* interstitial F at the Σ9 (221)[1-10] symmetric tilt grain boundary in CsCl-type NiAl, one impurity atom per 0.74 nm²: RPBE (remark: not checked against measurements) minimum segregation energy over all sites, referenced to an interstitial site in bulk NiAl (negative = attractive) -2.11 eV
* interstitial H at the coincidence interface of NiAl(110) with two sheets of graphene, most stable interstitial site, one solute atom per 1.04 nm², matched at 9:20 surface cells, rotated by 30°, graphene strained by 0.8% and -1.2%: r²SCAN+rVV10 (remark: not checked against measurements; an idealized interface, with no sites tried inside the graphene) segregation energy referenced to an interstitial site in bulk NiAl (negative values favor segregation) -1.21 eV
* carbon interstitial at the coincident-site interface joining NiAl(110) to the Si-terminated 3C-SiC(111) face, energetically preferred interstitial site, solute coverage of one atom per 1.16 nm², surface unit cells matched 10:14, relative rotation 10.9°, 1.4% and -0.6% strain on SiC: DFT (r2SCAN) (remark: not checked against measurements; an idealized interface, with no sites tried inside the SiC) segregation energy referenced to an interstitial site in bulk NiAl (negative values favor segregation) -2.25 eV
* interstitial F at the coincidence interface of NiAl(110) with Ru(0001), one solute atom per 0.93 nm², matched at 8:15 surface cells, rotated by 30°, Ru strained by -0.2% and -2.2%: DFT (r2SCAN) (remark: not checked against measurements; an idealized interface, with no sites tried inside the Ru) minimum segregation energy over all sites, referenced to an interstitial site in bulk NiAl (negative = attractive) -0.85 eV
* interstitial N at the metastable form of the coincidence interface of NiAl(110) with N-terminated wurtzite AlN(000-1), one solute atom per 0.93 nm², matched at 8:11 surface cells, rotated by 12.4°, AlN strained by 3.7% and -2.7%: DFT (r2SCAN) (remark: not checked against measurements; an idealized interface, with no sites tried inside the AlN; the clean interface may be only metastable) minimum segregation energy over all sites, referenced to an interstitial site in bulk NiAl (negative = attractive) -1.72 eV
* interstitial C at the coincidence interface of NiAl(110) with bcc Ta(110), most stable interstitial site, one solute atom per 0.70 nm², matched at 2:3 surface cells, rotated by 0°, Ta strained by 0.1% and 0.1%: DFT (r2SCAN) (remark: not checked against measurements; an idealized interface, with no sites tried inside the Ta) segregation energy referenced to an interstitial site in bulk NiAl (negative values favor segregation) -3.68 eV
* interstitial C at the coincidence interface of NiAl(110) with O-terminated α-quartz SiO2(0001), one solute per 1.74 nm² of interface, lattice-matched at 15:8 surface cells with a 30° twist, mismatch strain of 2.9% and 0.8% taken up by SiO2: DFT (r2SCAN) (remark: not checked against measurements; an idealized interface, with no sites tried inside the SiO2; the partner has distorted) minimum segregation energy over all sites, referenced to an interstitial site in bulk NiAl (negative = attractive) -2.41 eV
* interstitial nitrogen at the coincidence boundary between NiAl(110) and the Ta-terminated (0001) surface of WC-type TaN, one solute per 1.51 nm² of interface, lattice-matched at 13:20 surface cells with a 16.1° twist, mismatch strain of 1.5% and -0.6% taken up by TaN: RPBE (remark: not checked against measurements; an idealized interface, with no sites tried inside the TaN) minimum segregation energy over all sites, referenced to an interstitial site in bulk NiAl (negative = attractive) -2.65 eV